Calculated properties

Crystal	Space group	System	Method	Remark	Result
a-GaZnO (Ga:Zn = 5:1)	-	H atom (of a hydroxyl; nearest O at 0.977 and 1.92 Å; its O has Ga at 1.84 Å (which has 4 O), Ga at 1.95 Å (5 O)) at interstitial H (charge +1; as a hydroxyl; nearest metals Ga at 2.4 Å, Ga at 2.4 Å, Ga at 2.8 Å, Zn at 2.9 Å and Ga at 3.0 Å)	r2SCAN meta-GGA	such values missed their lab check, which had only other elements; a learned potential made the glass	C_Q(²H) 0.258 MHz; EFG asymmetry parameter η 0.09
amorphous In-Ga-Zn-O (In:Ga:Zn = 2:1:3)	-	Ga atom (bonded to 5 O; 3.68 Å from the defect) at an O vacancy holding two H (charge 0; as two H on metals; the missing O was bonded to 3 In and 1 Zn; nearest metals In at 2.0 Å, In at 2.1 Å, Zn at 2.5 Å, In at 2.6 Å and Zn at 3.2 Å)	r2SCAN meta-GGA	not checked against measurements; a learned potential made the glass; with the core hole its sign may differ	Ga 1s binding energy shift in the initial-state approximation, relative to the Ga mean in the pristine film 0.00 eV; Ga 1s BE shift (initial state only, same atom, defective minus pristine) 0.11 eV
O_i near the a-HfO₂/a-InGaZnO₄ interface	-	depth 5.9 Å in a-InGaZnO₄ from interface 2, coordination: 1 In + 1 O + 1 Zn (q = 0), 1 Ga + 1 In + 1 Zn (q = -2)	r2SCAN meta-GGA	one site in one model; its depth differs with its charge; the same calculation in HSE06 missed its lab check	effective correlation energy U_eff at charge state -1 -0.48 eV
a 4-atom Nb cluster on α-cristobalite SiO2(101) with 2.4 OSiMe3 and 2.4 OH per nm²	-	unreacted with the surface	HSE06+D3(BJ)//r²SCAN+rVV10	the same calculation in r2SCAN+rVV10 missed its lab check; may include a change of the surface itself; an atom lies within the surface; the two forms lie at unlike depths, so it's no preference of shape; rests on an intact structure that is metastable against reacting with the surface	energy of the heaped or upright form relative to the flat-lying form -0.27 eV
Si(100)-(2×1), with one Cl on each dimer atom	-	recoil ejection of SiCl from the surface, kick 50° from the outward normal at a random open azimuth to the group SiCl as a whole, which has 3 Si-Si bonds to the surface and whose Si lies 1.94 Å below the highest atom, 1.18 nm² cell at 0 K, one trajectory after a recoil of 8.587 eV, the departing fragment being the kicked atoms with any ligands that hung on them, less any that have broken away	r²SCAN molecular dynamics	may be off, as the trajectory didn't conserve energy well	restoring force on the departing fragment at 17.38 fs 3.24 eV/Å; restoring force on the departing fragment at 38.41 fs 2.80 eV/Å; restoring force on the departing fragment at 80.35 fs 0.58 eV/Å; restoring force on the departing fragment at 148.12 fs 0.44 eV/Å; restoring force on the departing fragment at 271.34 fs -0.29 eV/Å; restoring force on the departing fragment at 501.87 fs 1.22 eV/Å
Mg diffusion along the Σ9 (221)[1-10] symmetric tilt grain boundary in fcc Al	-	-	r2SCAN meta-GGA	this method missed its lab check; may depend on the cell's width	migration barrier of the Mg_Al–V_Al complex in the [11̄0] direction 0.73 eV
pristine Mo(100) after an uptake of 5.1 N atoms nm⁻²	-	recoil ejection of Mo from the surface, Mo given momentum along the outward surface normal, 9 Mo-Mo and 2 Mo-N bonds to the rest of the surface, Δz = 0.44 Å below the highest atom, 0.79 nm² cell, 0 K	r²SCAN molecular dynamics	this method missed its lab check on differences between elements' cohesive energies; from the kinematics of one elastic head-on hit from behind, so not a sputtering threshold	incident He ion energy Ei at which T_max reaches the recoil threshold 48.1 eV; incident Ne ion energy Ei at which T_max reaches the recoil threshold 12.9 eV; incident Ar ion energy Ei at which T_max reaches the recoil threshold 8.90 eV; incident Kr ion energy Ei at which T_max reaches the recoil threshold 7.42 eV; incident Xe ion energy Ei at which T_max reaches the recoil threshold 7.57 eV; electron beam energy at the knock-on threshold 258 keV
bare Ir(111)	-	ordered monolayer of the amine C4H11N (R-NH2 → RNH2*, R = butyl)	optB88-vdW on rev-vdW-DF2 geometries	this kind of calculation missed its lab check	coverage Γ of lowest E per molecule (tested at 3.93, 4.49 and 5.24) 3.93 molecules/nm²
gas-phase ion-pair formation e⁻ + ZnCl2(SMe2) → ZnCl2⁻ + Me2S⁺ + e⁻	-	-	CCSD(T)//ωB97X-D3(BJ)	not checked against measurements	thermodynamic threshold energy at 0 K 8.40 eV
the reaction Ru(Me-amd)* → Ru* + Me-amd* on Al/Ru-terminated RuAl(110)	-	Me-amd: N,N'-dimethylacetamidinate	rev-vdW-DF2	-	length of the breaking Ru-N bond in the transition state 2.63 angstrom; TS imaginary mode frequency with a frozen slab (absolute value) 95 cm-1; net adsorbate charge at the transition state from Bader analysis -1.26 e; change in forward activation energy on including zero-point energy 0.00 eV
hafnium zirconate	Pc	N-on-O substitution adjacent to a N-on-O substitution, polar orthorhombic phase, Hf and Zr in alternate (001) planes, charge +3, spin 1/2, on the O site with 2 Hf and 1 Zr at a mean 2.11 Å and the O site with 2 Hf and 2 Zr at a mean 2.19 Å, about C1 symmetry, nucleus: Zr with 5 O at 1.97 to 2.20 Å and 2 N at 2.26 to 2.42 Å, 2.42 Å from the atom with the most spin	r²SCAN on HSE06 geometries	the isotropic part is numerically unsure by about 3 MHz; the isotropic part lacks core polarization; in a test radical the isotropic part was over 25% off the all-electron value	isotropic ⁹¹Zr HFCC 15.8 MHz
diffusion of the interstitial B along the coincidence interface of tetragonal WSi2(110) with Ti-terminated TiN(111)	-	coincidence-site match of 4:9 surface cells, θ = 0.2°, TiN strain 1.2%, 0.4%	RPBE	the same calculation in r2SCAN missed its lab check; an idealized interface	defect segregation energy, E_seg, from the WSi₂ bulk to the boundary (negative for attraction) -2.12 eV
•N≡Al2Ga dangling bond with an added F, near the interface of SiO₂ on polar-face Al₀.₂₅Ga₀.₇₅N	-	SiO₂/Al₀.₂₅Ga₀.₇₅N interface 2, nitrogen-polar (0001̄) orientation of the Al₀.₂₅Ga₀.₇₅N, 1.0 Å into the Al₀.₂₅Ga₀.₇₅N	HSE06 hybrid DFT	one site in one model; the site was built around H, so may be tight; a lower structure may be missing; not checked against measurements	binding energy of F referenced to interstitial F (4.8 Å into Al₀.₂₅Ga₀.₇₅N), Fermi energy at the VBM of Al₀.₂₅Ga₀.₇₅N, positive = bound 2.92 eV; binding energy (positive if bound) relative to interstitial F 4.8 Å into the Al₀.₂₅Ga₀.₇₅N, Fermi level at mid-gap of Al₀.₂₅Ga₀.₇₅N 0.99 eV
gaseous Al(iBu)3	-	name: triisobutylaluminium (TIBA)	G0W0@ωB97X-D3(BJ)//ωB97X-D3(BJ)	not checked against measurements	EB of occupied level 14 (numbered from the HOMO, degenerate levels grouped) 22.2 eV; EB of occupied level 15 (numbered from the HOMO, degenerate levels grouped) 25.1 eV
cation–anion codoped Pca2₁ ZrO₂ (Y on 3.12% of cation sites, Cl on 1.56% of anion sites)	-	zero pressure, single Zr₃₁YO₆₃Cl SQS realization, uniform (no nucleation or domain walls) switching through the tetragonal phase	DFT-LDA	the same calculation in r2SCAN+rVV10 missed its lab check; real films switch at far lower fields	intrinsic switching field from the maximum slope of the energy path, forward 11.2 MV/cm; intrinsic switching field from the maximum slope of the energy path, backward 10.6 MV/cm
CHCHCCHC on Al-terminated NiAl(100)	-	-	rev-vdW-DF2	this method missed its lab check	formation energy w.r.t. CH₄(g) + H₂(g) 5.13 eV